Simulation summary

compound & space group & system & functional & result \\
\hline
HfSn3O8 & P-42m & at 2 GPa & r²SCAN & electron effective mass m* 0.26 m0 \\
SnCdSTe & Pmn2$_1$ & - & DFT-LDA & atomic volume 28.5 Å³/atom \\